1. orthorhombic Co2Al2SnSi (space group Imma, no. 74): MACE-MPA-0 (machine-learned potential) volume 15 Å³ per atom
2. rhombohedral CdGeN2 (space group R3m, no. 160): rev-vdW-DF2 formation energy per atom 0.2 eV/atom